First-principles data

Calculations on the ligand transfer O* + POCl3 → O-POCl2* + Cl*, which hands Cl to a top Si atom (originally bonded to 4 O) on amorphous SiO2 presenting 1.4 free OH per nm² (surface area of 1.45 nm² per cell) with r²SCAN+rVV10 (remark: one patch of a glass that a learned potential made; the site is in a strained three-membered ring; the surface is metastable, as it has a lower form) yield a zero-point correction to the activation barrier (from the adsorbed state) of -0.03 eV, a zero-point correction to the transition-state energy (relative to the separated reactants) of 0.02 eV, a zero-point correction to the adsorption energy before reaction of 0.04 eV and a zero-point correction to the reaction energy (from the separated reactants to the product) of 0.07 eV.
Calculations on polar orthorhombic (Pca21) ZrO2 with Y on 6.25% of the cation sites and Nb on 6.25% of the cation sites ((001)-oriented film at +2% epitaxial strain, biaxial, one Zr28Y2Nb2O64 special quasirandom structure, uniform switching in which polar layers become spacers and vice versa) with r²SCAN+rVV10 (remark: this method missed its lab check; the path passes a structure below both polar states; real films switch at far lower fields) yield an intrinsic coercive field from the path's steepest slope (forward) of 19.2 MV/cm and an intrinsic coercive field from the path's steepest slope (backward) of 26.2 MV/cm.
Calculations on InAs:Sn (F-43m, [Sn] = 1.1×10²¹ cm⁻³, 6.25% of the As sublattice) (without spin-orbit coupling, r2SCAN+rVV10 cell size and shape kept as before doping, periodically spaced neutral dopants) with TASK on r²SCAN geometries (remark: not checked against measurements) yield a number of free holes per dopant of 1.
With HSE06 on r²SCAN geometries, we obtain for an O atom (bonded to 2 In and 2 Zn; 3.03 Å from the defect) at an O vacancy (charge +2; the missing O was bonded to 2 In and 2 Zn; nearest metals Zn at 1.8 Å, In at 2.3 Å, In at 2.3 Å, Zn at 2.8 Å and Ga at 3.3 Å) in amorphous In-Ga-Zn oxide (In:Ga:Zn = 1:1:2) (remark: such values missed their lab check; a learned potential made the glass) a quadrupole coupling C_Q of ¹⁷O of -2.76 MHz.
Calculations on WBr5 + SiHCl → W(SiHBrCl)Br4 (insertion, gas phase) with collision theory for hard spheres 5 Å across (remark: not checked against measurements; no saddle was found, and the real rate may be far lower; may be far slower at low pressure; a second search found a slower path, over a saddle) yield a log10 of an upper bound on the rate constant in cm³ molecule⁻¹ s⁻¹ (100 °C, high-pressure limit) of -9.5, a log10 of an upper bound on the rate constant in cm³ molecule⁻¹ s⁻¹ (200 °C, high-pressure limit) of -9.5, a log10 of an upper bound on the rate constant in cm³ molecule⁻¹ s⁻¹ (300 °C, high-pressure limit) of -9.4 and a log10 of an upper bound on the rate constant in cm³ molecule⁻¹ s⁻¹ (400 °C, high-pressure limit) of -9.4.
Calculations on NaCl-type GaN with 8.33% Be and 8.33% Sn substitution on the cation sublattice (unstressed, disorder represented by a single Ga40Be4Sn4N48 quasirandom cell) with PBEsol (remark: not checked against measurements) yield a lattice constant a of 4.260 Å.
With optB86b-vdW on r²SCAN geometries, we obtain for Mn_Ta in Ta (space group P4_2/mnm) (most favorable crystallographically distinct site) a magnetic moment of Mn of 1.34 μB.
With DD-RSH-CAM, we obtain for Ge_Bi in alpha-Bi2Se3 a distance from the Ge atom to its nearest neighbour, Se (charge +1) of 2.39 Å, a displacement of the Ge atom from the lattice site (charge +1) of 0.69 Å, a distance from the Ge atom to its nearest neighbour, Se (charge -1) of 2.67 Å and a displacement of the Ge atom from the lattice site (charge -1) of 0.01 Å.
Calculations on InP (F-43m) with Ca on 1.56% of the In sites (3.1×10²⁰ cm⁻³) (periodic array of neutral dopants, at the undoped r2SCAN+rVV10 lattice, no spin-orbit coupling) with r2SCAN (remark: the same calculation in HSE06 missed its lab check) yield a rise of the absorption edge of 0.221 eV, an optical effective mass of the holes of 0.578 m_e and a unscreened plasma energy of 0.855 eV.
With r2SCAN, we obtain for Nb_i diffusion in MoSi2 (space group I4/mmm) (remark: not checked against measurements) a migration barrier (within the (001) plane) of 1.60 eV, a upper bound on the migration barrier (in all three dimensions) of 3.62 eV, an energy of the true interstitial above the lowest form, where it takes a host atom's site of 0.42 eV and a migration barrier as a true interstitial, never resting on a host atom's site of 1.18 eV.
With RPBE on r²SCAN geometries, we obtain for Re_Ti in a-Ti42Si8N50 (arithmetic mean over sites) (remark: not checked against measurements; a learned potential made the glass; the electronic state varies in some hops; other atoms move most in some hops; sites were chosen for an easy hop of the host's atom) an activation energy of the vacancy hop relative to Ti's own (barrier difference less binding) of 0.27 eV.
Calculations on an In atom (bonded to 5 O and 1 H; to 5 O without the defect; 1.93 Å from the defect) at interstitial H (charge -1; as H on metal; nearest metals In at 1.9 Å, In at 1.9 Å, Ga at 3.2 Å, Ga at 3.3 Å and Ga at 3.3 Å) in a-InGaZnO (In:Ga:Zn = 3:1:1) with r2SCAN (remark: not checked against measurements; a learned potential made the glass; usually not the lowest form at this charge; without the cell's charged background, about 0.2 eV higher per unit of positive charge; with the core hole its sign may differ) yield an initial-state In 1s binding-energy shift (relative to its element's mean in the defect-free film) of 0.20 eV and an initial-state In 1s binding-energy shift (relative to the same atom without the defect) of -0.18 eV.
With r²SCAN+rVV10//rev-vdW-DF2, we obtain for the acac-release step BH2OC(CH3)(CHC(CH3)(O))* ⟶ acac* + BH2* at the Rh(100) surface (acac: acetylacetonate) (remark: not checked against measurements; a lower, chelated state may have been missed) a reaction energy (each species adsorbed separately) of -0.66 eV.
Calculations on one CO2 molecule on a suspended h-BN monolayer with an H-passivated 13-atom hole (three rings sharing one B), one H on each of its 9 rim atoms (noncovalently adsorbed) with HSE06-D3(BJ) on r²SCAN+rVV10 geometries yield a computed gap between the filled and empty levels at Γ (in a periodic sheet of 92 atoms) of 5.51 eV.
Calculations on a Ga atom (neighbours O at 1.83, 1.84, 1.85 and 1.85 Å; nearest metal Zn at 2.90 Å; 2.33 Å from the defect) at an O vacancy (charge +2; the missing O was bonded to 1 In, 2 Ga and 1 Zn; nearest metals In at 2.0 Å, Ga at 2.3 Å, Zn at 2.4 Å, Ga at 2.4 Å and In at 2.7 Å) in a-InGaZnO (In:Ga:Zn = 1:3:2) with r²SCAN ΔSCF (remark: not checked against measurements; a learned potential made the glass; includes a lasting rearrangement of the glass; without the cell's charged background, about 0.2 eV higher per unit of positive charge) yield a core-level Ga 2p binding-energy shift (relative to its element's mean in the defect-free film) of 0.18 eV.
With r²SCAN+rVV10, we obtain for polar orthorhombic (Pca21) Hf0.5Zr0.5O2 with Sr on 3.12% of the cation sites and compensating vacancies on 1.56% of the O sites (clamped to the polar phase's (001) plane at -1% biaxial strain, in its own lowest orientation, one quasi-random Zr16Hf15SrO63 cell) (remark: not checked against measurements) a shortest edge of the pseudocubic cell of 4.996 Å, a middle edge of the pseudocubic cell of 5.120 Å and a longest edge of the pseudocubic cell of 5.209 Å.